Calculated properties

## amorphous InGaZnO4 of low density (5.24 g/cm³), In atom (neighbours O at 2.11, 2.13, 2.13, 2.16 and 2.21 Å; nearest metal Zn at 3.02 Å; 6.9 Å from the defect) at an O vacancy holding one H (charge 0; as H on metal; the missing O was bonded to 2 Ga and 1 Zn; nearest metals Ga at 1.8 Å, Ga at 1.8 Å, In at 3.0 Å, Zn at 3.1 Å and Zn at 4.0 Å)
LAK on r2SCAN geometries results
remark: not checked against measurements; a learned potential made the glass; the isotropic part lacks core polarization; this form is never the stable one in HSE06
a_iso(¹¹⁵In): 35.0 MHz
smallest-magnitude eigenvalue of the In-115 hyperfine matrix: 34.2 MHz
intermediate-magnitude principal value of the ¹¹⁵In hyperfine tensor: 34.2 MHz
¹¹⁵In HFCC (largest-magnitude principal component): 36.7 MHz